Simulation summary

* amorphous InGaZnO4 (cooled at 270 K/ps), O atom (bonded to 2 In, 1 Ga and 1 Zn at 1.84 to 2.42 Å), defect-free, quenched sample 3: DFT-r2SCAN (remark: such values missed their lab check; a learned potential made the glass) ¹⁷O QCC (C_Q) 5.24 MHz, EFG tensor asymmetry 0.55